r2SCAN gives the N-B pair (N$_\text{O}$–B$_\text{Si}$) in α-quartz SiO$_{2}$ (P3$_{2}$21, #154) (charge +1, C1 symmetry, atom: the defect's B, with 2 O and 1 N as neighbours) an ω$_{E}$ (stiffest axis, all other atoms clamped) of 1265 1/cm, a middle principal Einstein frequency of the atom with the rest of the lattice held fixed of 967 1/cm and a ν̃_E (softest axis, all other atoms fixed) of 610 1/cm.

HSE06 (relaxed in HSE06) gives F occupying the oxygen site in amorphous 2:1:3 In-Ga-Zn oxide (former O site (originally 3 × In at 2.05/2.28/2.29 Å, 1 × Zn at 2.16 Å)) (remark: a learned potential made the glass; not checked against measurements; one site in one model) a reaction energy E$_{r}$ for occupying the vacant O site from ½F$_{2}$ (charge state going from 0 to +1, electron chemical potential at the CBM, negative if downhill) of -4.29 eV and a reaction energy E$_{r}$ for occupying the vacant O site from ½F$_{2}$ (charge state going from +2 to +1, electron chemical potential at the CBM, negative if downhill) of -3.73 eV.

r2SCAN+rVV10 gives NEt3 adsorbed on amorphous HfO2 with 6.7 OH per nm² (molecular adsorption, coverage 0.84 nm⁻²) (remark: not checked against measurements; one small patch, and a learned potential made the glass) a ΔE$_{ads}$ (negative means binding) of -1.11 eV.

rev-vdW-DF2//r2SCAN+rVV10 predicts that the etch step *Ga + *OH + HBr(g) → *Ga-Br + H2O(g) (HBr turning OH into H2O) on GaAs(110), with one OH on each top Ga and one H on each top As (1.35 nm² slab cell) (remark: not checked against measurements; the surface is metastable, as it has a lower form) has a reaction energy at infinite separation of both reactants and products of -0.92 eV, an energy of reaction from the isolated reactants to the adsorbed products, without desorption of -1.40 eV and a desorption energy of the gaseous reaction product of 0.48 eV.

HSE06 predicts that regular silicon-oxygen bond near the interface of amorphous SiO$_{2}$ on amorphous InGaZnO$_{4}$ (0.4 Å into the amorphous InGaZnO4 from interface 1, total charge 0, reaction: among the atoms of Si-O + a free H atom, a step that breaks In-O, In-O and Zn-O and forms In-O, Zn-O, Zn-O and O-H) (remark: one path at one site in one model; not checked against measurements) has an energy of the initial state relative to the neutral site alone and a free H atom of 0.50 eV.

LAK on r2SCAN geometries predicts that an O atom (bonded to 1 In, 1 Ga and 1 Zn; 2.42 Å from the defect) at an O vacancy (charge +2; the missing O was bonded to 1 In, 1 Ga and 1 Zn; nearest metals In at 2.3 Å, Zn at 2.4 Å, Ga at 2.8 Å, In at 3.1 Å and Ga at 3.4 Å) in InGaZnO$_{4}$ in a low-density amorphous state at 5.24 g/cm³ (remark: such values missed their lab check; a learned potential made the glass) has a ¹⁷O NMR quadrupolar coupling parameter C_Q of 4.68 MHz.

r2SCAN+rVV10 predicts that the band of the Sb-H stretch of SbH2 bonded to Si (the lower in wavenumber of 2 such; one mode per cell) at the reacting site after the step SbH3(g) → SbH2* + H* (at the two atoms of one dimer (bare Si and bare Si)) on clean Si(001)-2×1 (2.4 nm² cell) (remark: the product may have lower forms) has an average bond length for the stretching mode of 1.729 angstrom and a Cartesian force constant of the bonded pair projected onto the bond axis of 12.7 eV/Å².

rev-vdW-DF2 predicts that H2 adsorbed on Si-terminated CoSi2(111) precovered with 2.0 Co(Cp) per nm² (slab cell with a surface area of 1.49 nm²) (remark: this method missed its lab check on clean surfaces; the clean surface's cell may differ in width) has a coverage-induced change in adsorption energy from the clean surface (positive if weaker) of -0.05 eV.

RPBE//rev-vdW-DF2 gives the reaction cyclo[C(C(C)(CH2))CCC(CH2)CHCH]* → cyclo[C(CC)CCC(CH2)CHCH]* + CH2* on Ru(10-15) (remark: not checked against measurements) a Δ$_{r}$E for separately adsorbed species of 0.36 eV.

r2SCAN on r2SCAN+rVV10 geometries predicts that a C atom (in C4H12NSi; bonded to 3 H and Si; C-Si 1.90 Å) of reacted SiMe3(NMe2) (split into C4H12NSi (on Mo) and CH3 (on Mo)) on clean Mo(110) surface (adsorption density 0.89 nm⁻²) (remark: other products may be lower) has a net Bader charge of the carbon atom in the ground state of -0.64 e, a Bader charge of C with the core hole (hole charge included) of -1.35 e and a core-hole-induced increase in the adsorbate's Bader electron count (overestimates CT) of 0.67.

rev-vdW-DF2 predicts that breakdown of Al(CH$_{3}$)F$_{2}$ already adsorbed on Al/Ni-terminated NiAl(110) into AlF$_{2}$* and CH$_{3}$* (remark: this method puts whole depositions too far uphill) has a Δ$_{r}$E for separately adsorbed species of 0.65 eV.

LAK on r2SCAN geometries gives an H atom (neighbours Ga at 1.75 Å (which has 4 O); nearest O at 2.03 and 2.21 Å) at interstitial H (charge 0; as H on metal; nearest metals Ga at 1.8 Å, Ga at 2.2 Å, Ga at 2.6 Å, Ga at 2.8 Å and Ga at 3.4 Å) in amorphous Ga$_{2}$O$_{3}$ (a-Ga$_{2}$O$_{3}$) (remark: a learned potential made the glass; this form is never the stable one in HSE06) an A$_{iso}$(¹H) of 948 MHz, a principal hyperfine parameter A$_{ii}$ of ¹H (smallest in magnitude) of 940 MHz, a ¹H A-tensor principal value (middle by absolute value) of 948 MHz and a largest-magnitude principal value of the ¹H hyperfine tensor of 957 MHz.